DFT results

Compound & System & Functional & Remark & Initial-state Zn 2p binding-energy shift from the perfect crystal (mean over 3 atoms 2.6 Å from the defect's centre) [eV] & Initial-state Zn 2p binding-energy shift from the perfect crystal (one atom 3.4 Å from the defect's centre) [eV] & Initial-state Zn 2p binding-energy shift from the perfect crystal (mean over 2 atoms 4.2 Å from the defect's centre) [eV] \\
\hline
zincite (zinc oxide) & F–Na complex ($\mathrm{F_{O}}$–$\mathrm{Na_{Zn}}$), charge 0 & DFT (r2SCAN) & such values missed their lab check, which had only other elements & 0.54 & -0.17 & -0.22 \\